Simulation summary

| Compound | Space group | Case | Theory | Result |
|---|---|---|---|---|
| hexagonal Al2GaC | #194 | - | MACE-MPA-0 (machine-learned potential) | K0 85 GPa |
| BaMoF6 | R-3 | +3.38% shear strain between [11-20] and [0001] | PET-OMat-S (machine-learned potential) | strain energy 2.126 meV/atom; τ 0.864 GPa |
| rhombohedral CuCo9WTi | #160 | uniaxial strain ∥ [1-100]: +1.5% | PBEsol | mean transverse strain ε_trans -0.450 % |
| tetragonal Ca3PClBr2 | #123 | in the unit cell of Ca3AsClBr2 | SCAN | mh* (harmonic average over directions) 0.473 m0 |